Computed values

Formula; Case; Functional; Remark; Result
amorphous In-Ga-Zn-O (In:Ga:Zn = 3:1:1); "O atom (of a hydroxyl; neighbours Zn at 2.10 Å (which has 3 O), In at 2.30 Å (6 O), In at 2.36 Å (6 O); H at 0.981 Å; 0.98 Å from the defect) at interstitial H (charge -1; as a hydroxyl; nearest metals In at 2.6 Å, Zn at 2.8 Å, In at 2.8 Å, In at 2.9 Å and In at 3.0 Å)"; r2SCAN ΔSCF; "a learned potential made the glass; it may ionize in a larger cell; metals trap two of the electrons, and in HSE06 such forms are almost never as stable as charge +1; includes a lasting rearrangement of the glass; without the cell's charged background, about 0.2 eV higher per unit of positive charge"; O 1s core-level binding energy shift relative to the O average in the defect-free film 0.99 eV
clean Ru(0001); "O atom (bonded to C and Hf, and to Ru of the surface; one of 3 alike) of intact adsorbed Hf(OEt)4, θ = 0.63 nm⁻²"; RPBE ΔSCF on r2SCAN+rVV10 geometries; not checked against measurements; core-level O 1s binding-energy shift (relative to O bonded to C and Hf in gaseous Hf(OEt)4, a mean over 4 such atoms, after adding the adsorbate-free surface's work function) -0.65 eV
Al2O3 layer on the 4H-SiC(0001) surface; "O atom (bonded to 4 Al at 1.88 to 2.02 Å; 4.5 Å from the defect's centre; 2.8 Å into the amorphous Al2O3 from the interface at the Si face (0001) of 4H-SiC) at interstitial H (charge +1; 1.2 Å into the amorphous Al2O3 from the interface at the Si face (0001) of 4H-SiC) in a stack"; HSE06 ΔSCF; "atoms' shifts narrowly missed their lab check; one small model of the interface"; O 1s core-level shift with respect to the mean binding energy in the interior of a-Al2O3 without the defect 0.09 eV
a-Al2O3/a-In3GaZn2O8 stack; "O atom (bonded to 1 Zn at 1.96 Å, 2 In at 2.10 to 2.16 Å and 1 Ga at 2.14 Å; 5.0 Å from the defect's centre; 6.8 Å into the amorphous In3GaZn2O8 from the interface) at an O vacancy (charge +2; 6.8 Å into the amorphous In3GaZn2O8 from the interface) in a stack"; HSE06 ΔSCF; "atoms' shifts narrowly missed their lab check; one small model of the interface; includes a wider rearrangement of the stack; an unsure alignment"; E_B(O 1s, with defect) − E_B(O 1s, same atom without defect) 1.20 eV
amorphous In-Ga-Zn-O (In:Ga:Zn = 1:4:1); "O atom (neighbours Ga at 1.81 Å (which has 4 O), In at 2.08 Å (5 O), In at 2.15 Å (6 O); 2.93 Å from the defect) at an O vacancy holding one H (charge -1; as H on metal; the missing O was bonded to 1 In, 2 Ga and 1 Zn; nearest metals Zn at 2.1 Å, In at 2.2 Å, Ga at 2.2 Å, Ga at 2.8 Å and Zn at 3.1 Å)"; LAK ΔSCF on r2SCAN geometries; "not checked against measurements; a learned potential made the glass; it may ionize in a larger cell; metals trap two of the electrons, and in HSE06 such forms are almost never as stable as charge +1; without the cell's charged background, about 0.2 eV higher per unit of positive charge"; O 1s core-level binding energy shift relative to the O average in the defect-free film -0.90 eV
InGaZnO4 (amorphous, 6.9 surface OH per nm²); "O atom (in C4H13N2OSn; bonded to H and Sn; donating an H bond to O) of the adsorbed product of the step O-Sn(NMe2)3* + H2O → O-Sn(NMe2)2(OH)* + HNMe2 (earlier: Sn(NMe2)4 binds at O-H and loses NMe2 as HNMe2), θ = 0.86 nm⁻²"; HSE06 ΔSCF on r2SCAN+rVV10 geometries; "not checked against measurements; one small patch, and a learned potential made the glass; the surface is metastable, as it has a lower form; the product may have lower forms"; O 1s CLS relative to O coordinated to 2 H in an isolated H2O molecule -4.58 eV
amorphous In-Zn oxide (In:Zn = 2:1); O atom (neighbours Zn at 1.98 Å (which has 4 O), In at 2.16 Å (6 O), In at 2.19 Å (6 O), In at 2.30 Å (6 O)), defect-free, quenched sample 6; r2SCAN ΔSCF; "not checked against measurements; a learned potential made the glass"; O 1s core-level binding energy shift relative to the O average in the defect-free film -0.07 eV
amorphous ZrO2 on amorphous Al2O3; "O atom (bonded to 1 Al at 1.75 Å and 1 Zr at 1.94 Å with an angle of 177°; 1.5 Å from the defect's centre; 0.4 Å into the amorphous Al2O3 from the interface) at an O vacancy (charge +2; 0.5 Å into the amorphous Al2O3 from the interface) in a stack"; HSE06 ΔSCF; "atoms' shifts narrowly missed their lab check; one small model of the interface; includes a wider rearrangement of the stack; not converged with the cell's size"; E_B(O 1s, with defect) − E_B(O 1s, same atom without defect) -0.08 eV